Calculations on V(Hf)× in t-hafnium oxide (+1% biaxial (001) strain, 24-atom supercell, Hf-rich conditions) with DFT (LDA) (remark: doubtful: it includes the strain energy of another functional's geometry) yield a formation energy of 17.49 eV. With DFT-PBEsol, we obtain for a neutral Se-on-S antisite (site 2 of 3) in TaMoS3Se (space group P3m1) (24-atom cell, from the pure elements) (remark: doubtful: it includes the strain energy of another functional's geometry) a formation energy of 0.66 eV. Calculations on a neutral C vacancy in La3InC (space group Pm-3m) (40-atom cell, from the pure elements) with DFT-PBEsol yield a formation energy of -0.06 eV. Calculations on V(P)× (site 1 of 2) in B₃P₂Sb (space group P3m1) (24-atom supercell, elemental reference states) with PET-OMat-S (machine-learned potential) yield a formation energy of 4.16 eV. Calculations on V(Si)× in Si₄Sn₃Ge (space group P4̄3m) (32-atom supercell, elemental reference states) with DFT-r2SCAN yield a formation energy of 2.04 eV. With DFT-r2SCAN, we obtain for V(In)× in Pd₃AuInSn (space group P3m1) (36-atom supercell, elemental reference states) (remark: doubtful: it includes the strain energy of another functional's geometry) a formation energy of 2.11 eV. Calculations on Mo(Ti)× in TiMoS₂Se₂ (space group P6̄m2) (24-atom supercell, elemental reference states) with MACE-MPA-0 (machine-learned potential) (remark: doubtful: it includes the strain energy of another functional's geometry) yield a formation energy of 0.87 eV. Calculations on Se(S)× in PdSeS (space group P2₁/c) (24-atom supercell, elemental reference states) with RPBE (remark: doubtful: it includes the strain energy of another functional's geometry) yield a formation energy of 0.32 eV. With SevenNet-0 (machine-learned potential), we obtain for V(H)× in Sr₂MgH₆ (space group P3̄m1) (27-atom supercell, elemental reference states) a formation energy of 0.47 eV. With DFT (LDA), we obtain for V(Mg)× in MgZn₃O₄ (space group Amm2) (32-atom supercell, elemental reference states) (remark: doubtful: it includes the strain energy of another functional's geometry) a formation energy of 8.42 eV. Calculations on a neutral Mo vacancy (site 2 of 2) in Ta2Mo2SSe7 (space group P3m1) (36-atom cell, from the pure elements) with r2SCAN+D3(BJ) yield a formation energy of 5.72 eV. Calculations on Cᵢ× in Si₄GeC₃ (space group P4̄3m) (32-atom supercell, elemental reference states) with MACE-MPA-0 (machine-learned potential) yield a formation energy of 1.00 eV. With DFT (LDA), we obtain for a neutral Se vacancy (site 2 of 2) in InGa3Se2S2 (space group P3m1) (32-atom cell, from the pure elements) (remark: doubtful: it includes the strain energy of another functional's geometry) a formation energy of 3.03 eV. With DFT-PBE, we obtain for a neutral O vacancy in Ba2PbTiO6 (space group Fm-3m) (30-atom cell, from the pure elements) a formation energy of 2.11 eV. With PBE+D3, we obtain for Cuᵢ× in Ga₂TeSe (space group P6₃mc) (72-atom supercell, elemental reference states) (remark: doubtful: it includes the strain energy of another functional's geometry) a formation energy of 1.71 eV. With DFT-PBEsol, we obtain for a neutral As vacancy (site 1 of 8) in GaAlAs2 (space group Cm) (32-atom cell, from the pure elements) a formation energy of 3.14 eV.